DFT results

With HSE06, we obtain for an IrCr(101) slab (#123) (8.6 Å slab) a calculated band gap of 0.0 eV.
Calculations on the (100) surface of RhCuSe4 (P2/m) (4.8 Å film) with r2SCAN yield a density of states within about 0.2 eV of the Fermi level of 0.741 states/eV per atom.
With PET-OMAD-S (machine-learned potential), we obtain for Al on the Ga site in Ga2Au2Y (#139) (sublattice concentration 1/10) a substitution energy of -0.3 eV.
Calculations on an ordered Mg0.2Cd0.8Se0.4Te0.6(010) slab (#8) (6.7 Å slab) with HISS (remark: doubtful: it includes the strain energy of another functional's geometry) yield a surface energy of 0.3 J/m².